{"compound": "hydrogen-terminated germanium (110) with one Ge-H bond per top-layer atom", "system": "etch step (*Ge)(*GeH)2GeF + HF(g) + H2O(g) → (*GeH)2GeF2 + *GeH + H2O(g) (HF breaking the Ge-Ge back bond, with H2O as the proton's relay), 1.36 nm² cell", "method": "HSE06-D3(BJ)//r2SCAN+rVV10", "remark": "not checked against measurements", "E_coads (both molecules before reaction, negative when bound) [eV]": -0.89, "ΔE_rxn with reactants and products at infinite separation [eV]": 0.13, "E(adsorbed products) − E(separated reactants) [eV]": 0.07, "E_des of the gaseous product [eV]": 0.05}
{"compound": "4H-SiC", "space_group": "P6₃mc, #186", "system": "S_{C}-Nᵢ associate, 4H polytype, charge 0, spin 1/2, on the hexagonal site of C, about C1 symmetry, nucleus: N with 1 S at 1.59 Å and 2 Si at 1.71 to 1.73 Å, part of the defect, 3.07 Å from the atom with the most spin", "method": "r2SCAN on HSE06 geometries", "remark": "this charge is never the stable one", "Voronoi spin population of the atom [electrons]": 0.000}
{"compound": "reaction chd* → cyclo[CH2CHCHCHCHCH]* + H* on Ru(0001) precovered with 1.9 (MeCp) per nm²", "system": "1.59 nm² cell, chd: 1,3-cyclohexadiene", "method": "optB88-vdW//rev-vdW-DF2", "remark": "the same calculation in rev-vdW-DF2 missed its lab check on clean surfaces' barriers", "activation energy from the adsorbed reactant [eV]": 0.28}
{"compound": "anatase-type TiO₂ containing 1 interstitial H and 1 Ti-site In for every 16 formula units", "system": "lowest arrangement found, stress-free, space group Pm, the ideal anatase cell's axes a ≤ b", "method": "r2SCAN+rVV10", "remark": "not checked against measurements; the cell is polar, so this may be a frozen ferroelectric's response; includes local shifts around the defects", "P_ion (formal charges) [μC/cm²]": 1.9}
{"compound": "ferroelectric orthorhombic HfO₂", "system": "La_{Hf}-Ta_{Hf} associate, charge -1, spin 1/2, about C1 symmetry, nucleus: Hf with 7 O at 2.03 to 2.27 Å, 3.43 Å from the atom with the most spin", "method": "hybrid DFT (HSE06)", "remark": "hardly checked against measurements for such a metal; the electron may be partly the host's own; the isotropic part lacks core polarization", "isotropic hyperfine coupling constant of ¹⁷⁷Hf [MHz]": 5.94, "¹⁷⁷Hf anisotropic hyperfine parameter b (A∥ = a + 2b) [MHz]": 0.21}
{"compound": "F on O's site in amorphous In-Zn oxide (In:Zn = 1:2)", "system": "at an O site originally bonded to Zn at 1.92 Å, Zn at 1.99 Å, Zn at 2.08 Å, In at 2.10 Å", "method": "DFT (r2SCAN)", "remark": "a learned potential made the glass; not checked against measurements; one site in one model; one of its charges may have a lower form; in a larger cell the conduction band may take its electrons", "(+/−) CTL below the CBM [eV]": -1.27}
{"compound": "a-InZnO (In:Zn = 2:1)", "system": "In atom (bonded to 5 O; to 6 O without the defect; 2.04 Å from the defect) at an O vacancy (charge +2; the missing O was bonded to 3 In; nearest metals In at 2.0 Å, In at 2.0 Å, In at 2.2 Å, In at 3.4 Å and In at 3.4 Å)", "method": "DFT (r2SCAN)", "remark": "such values missed their lab check, which had only other elements; a learned potential made the glass", "C_Q(¹¹⁵In) [MHz]": -118, "asymmetry parameter η of the electric field gradient tensor": 0.64}
{"compound": "a-GaZnO (Ga:Zn = 2:1)", "system": "Ga atom (neighbours O at 1.83, 1.86, 1.87 and 1.88 Å; nearest metal Zn at 3.02 Å; 4.62 Å from the defect) at an O vacancy (charge +1; the missing O was bonded to 2 Ga and 1 Zn; nearest metals Ga at 1.9 Å, Zn at 2.5 Å, Zn at 2.9 Å, Ga at 3.2 Å and Ga at 3.5 Å)", "method": "HSE06 on r2SCAN geometries", "remark": "not checked against measurements; a learned potential made the glass; this method's Ga and In couplings were 30 to 70% too small in two measured radicals; the isotropic part lacks core polarization; this form is never the stable one in HSE06", "Fermi contact term of the ⁶⁹Ga nucleus [MHz]": 236, "smallest-magnitude principal value of the ⁶⁹Ga hyperfine tensor [MHz]": 228, "⁶⁹Ga hyperfine tensor eigenvalue of second-largest magnitude [MHz]": 229, "⁶⁹Ga hyperfine tensor eigenvalue of greatest magnitude [MHz]": 251}